First-principles data

With r2SCAN on r2SCAN+rVV10 geometries, we obtain for a surface Al atom (bonded to 5 O, and to F of the adsorbate; 1.3 Å below the adsorbate-free surface's top heavy atom) beside reacted PF5 (split into F4HOP (with OH from the slab, with no bond to the surface) and F (on Al)) on hydroxyl-terminated α-Al2O3(0001) at a bridging OH coverage of 15.3 nm⁻² (0.73 nm⁻² coverage) (remark: other products may be lower) a Bader charge of Al (ground state) of 2.52 e and a Bader charge of Al (with the core hole, counting its charge) of 3.00 e.
With r2SCAN on r2SCAN+rVV10 geometries, we obtain for a surface Al atom (bonded to 8 Ni and 6 Al, and to N of the adsorbate; 2.0 Å below the adsorbate-free surface's top heavy atom) beside adsorbed atomic N on clean NiAl(110) slab (1.08 nm⁻² coverage) (remark: a bond of the surface opens) a Bader charge of Al (ground state) of 1.90 e and a Bader charge of Al (with the core hole, counting its charge) of 0.23 e.